Calculated properties

r2SCAN + SOC gives holes in Ta2PdS6 (space group C2/m) (remark: The undoped crystal's own electrons and holes change the coefficient by 10 μV/K or more up to 10²⁰ per cm³ at 300 K, up to 10²⁰ at 600 K and up to 10²⁰ at 900 K, and the second set's often at heavier doping and lower temperature too. Those values, of which some even have their sign reversed, hang on the overlap, and on giving electrons and holes the same relaxation time. r2SCAN can close a real gap. HSE06 gives these bands a gap of 0.32 eV) a Seebeck coefficient at 900 K and a carrier concentration of 1e+18 cm⁻³ of -7 μV K⁻¹, a Seebeck coefficient at 900 K and a carrier concentration of 1e+19 cm⁻³ of -5 μV K⁻¹, a Seebeck coefficient at 900 K and a carrier concentration of 1e+20 cm⁻³ of 16 μV K⁻¹ and a Seebeck coefficient at 900 K and a carrier concentration of 1e+21 cm⁻³ of 29 μV K⁻¹.